Simulation summary

orthorhombic Hf1 O9 Sn1 Sr3 Ti1 (Amm2) was studied in MACE-MPA-0+D3(BJ) (machine-learned potential) (remark: doubtful: the cell and its end members may not have kept one structure), where its enthalpy of mixing ΔH_mix from the Cmmm end members Sr3SnTi2O9 and Sr3SnHf2O9 equals 2.286 meV/atom.